Calculated properties

When a Ge dangling bond (backed by three Ge) near the interface of SiO2 on Ge(001) (1.1 Å into the Ge from interface 2, total charge 0, reaction: Ge• + HF → Ge-F + H) is calculated with r2SCAN+rVV10 (remark: one path at one site in one model; not checked against measurements), the initial-state energy relative to the isolated neutral dangling bond and gas-phase HF is -0.52 eV, the final-state energy relative to the isolated neutral dangling bond and gas-phase HF is 1.30 eV and the reaction energy from isolated reactants to isolated products is 1.43 eV.